compound & system & method & remark & min. Ga-As bond distance [angstrom] & longest Ga-As bond distance [angstrom] & Ga–S bond length to the adsorbate [angstrom] \\
\hline
In$_{0.5}$Ga$_{0.5}$As(110) (clean surface) & surface Ga atom (bonded to 3 As, and to S of the adsorbate; 0.6 Å below the adsorbate-free surface's top heavy atom) beside intact adsorbed H2S, surface concentration Γ = 0.69 nm⁻² & r2SCAN+rVV10 & the alloy is an ordered stand-in & 2.46 & 2.47 & 2.53 \\